DFT results

Q: What does PBEsol give for In2Al3P2Sb3 in No. 160?
A: The cell volume per atom is 27.5 A^3/atom.

Task: estimate the PBEsol+D3(BJ) result for Sr2Zn4AlGaGe2 in No. 38.
Answer: density of states N(E) averaged over approximately EF ± 0.4 eV 0.229 states/eV per atom

Q: What does PBEsol give for LiAu2Sn in No. 225?
A: The cell volume per atom is 17.7 A^3/atom.

Q: What does r²SCAN give for MgLa2Y in No. 99 (remark: without LO-TO splitting)?
A: The highest phonon wavenumber at q = 0 (without LO–TO splitting) is 206 cm⁻¹.